## TaI$_4$···GeH$_3$I product complex formed by gas-phase abstraction from TaI$_5$ by GeH$_3$, doublet
ωB97X-D3(BJ) results
Ta-I distance (bond that the reaction breaks): 2.91 Å
Ta-I Mayer bond order (bond that the reaction breaks): 0.48
Ge-I distance (bond that the reaction forms): 2.52 Å
Ge-I Mayer bond order (bond that the reaction forms): 0.92